Computed values

Formula	System	Method	Calculated band gap [eV]
tin(II) sulfide	sheet	rev-vdW-DF2	1.62